First-principles data

| Formula | Case | Theory | Remark | Result |
|---|---|---|---|---|
| amorphous SiO2 with 4.1 OH/nm² | reaction O-[C3H9Si]* + MoF6 → O-MoF5* + [C3H9Si]F at a full inhibitor layer of (dimethylamino)trimethylsilane (bound by SiMe3(NMe2) + H* → SiC3H9* + C2H7N; 2.8 per nm²), supercell area 1.45 nm², p_gas = 10 Pa | transition-state theory on rev-vdW-DF2//r2SCAN+rVV10 | not checked against measurements; one patch of a glass that a learned potential made; the slab has a lower form; with estimated vibrations | log10 of the net rate per site in s⁻¹, ignoring competing reactions (250 °C) -16.2; log10 of the net rate per site in s⁻¹, ignoring competing reactions (400 °C) -12.4; log10 of the net rate per site in s⁻¹, ignoring competing reactions (550 °C) -9.9 |
| gaseous BMe(OH)⁻ | singlet, anion of: hydroxo(methyl)boron | ωB97X-D3(BJ) | - | B-C distance 1.612 Å; B-O distance 1.410 Å; C-B-O angle 109 degrees |
| a-InGaZnO (In:Ga:Zn = 1:3:2) | Zn atom (bonded to 4 O; 2.92 Å from the defect) at interstitial H (charge -1; as H on metal; nearest metals In at 1.8 Å, Ga at 2.7 Å, Ga at 2.7 Å, Zn at 2.8 Å and Zn at 2.9 Å) | r²SCAN | such values missed their lab check; a learned potential made the glass; usually not the lowest form at this charge | quadrupole coupling C_Q of ⁶⁷Zn 20.2 MHz; field-gradient asymmetry η 0.22 |
| epitaxial Ti film lattice-matched in plane to bare cubic TaN(100) | - | GGA-PBEsol | the same calculation in r2SCAN+rVV10 missed its lab check on wetting; depends on the slab's thickness, as the crystal is unstable; a soft, vacancy-free slab, unlike the real crystal; the slab's layers can slide, which moves energies by 0.2 eV | energy per atom to add monolayer 1 from the unstrained bulk metal (negative if it wets) -0.29 eV; energy per atom to add monolayer 2 from the unstrained bulk metal -0.19 eV; change in surface energy from the first monolayer, against the bulk metal -0.48 J/m²; binding energy per atom of the first monolayer against free atoms (positive if bound) 6.11 eV |
| fluorosilicate glass (SiOF) with 7 atomic percent fluorine (model composition Si36F8O68) | reaction Si-F + HCl → Si-Cl + HF of one molecule with one Si-F bond, at one 1.58 Å bond picked for a low product, with the attacked Si bonded to 1 F and 3 O, and the leaving F to 1 Si, with the molecule beside it, before it reacts | r2SCAN+rVV10 | the glass is a bond-switching model | distance from the attacked Si to the leaving F 1.59 Å; distance from the attacked Si to the molecule's Cl 4.79 Å; distance from the molecule's Cl to the transferred H 1.28 Å; distance from the leaving F to the transferred H 2.15 Å |
| F-terminated m-ZrO2(-111) (18.0 F nm⁻²) | reaction ZrCl2* + 2 F* → Zr vacancy + ZrF2Cl2(g) at a top Zr atom (originally bonded to already come out onto the surface, 6.4 Å from its site, and has 6 F), 1.33 nm² supercell with the surface rebuilt | ωB97M-V//r2SCAN+rVV10 | not checked against measurements; the surface has many rebuilt forms, and lower ones may exist; the surface is metastable, as it has a lower form | desorption energy of the etch product 2.48 eV |
| Si(110), with one H on each top Si atom, after adsorbing 0.8 HF per nm² | reaction HF(g) → HF(surface, split or whole), 1.25 nm² cell | r2SCAN+rVV10 | this method missed its lab check on metals; a rebuilt layer, which a real surface needn't reach | mean reaction energy (from zero up to this coverage) -0.72 eV |
| SiI2N(C(CH3)(NCH3))(CH3) adsorbed on Ni/Si-terminated NiSi(010) (axes b < a < c) | - | rev-vdW-DF2 | this method missed its lab check | formation energy (against CH4(g), NH3(g), SiH4(g), HI(g) and H2(g)) -0.18 eV |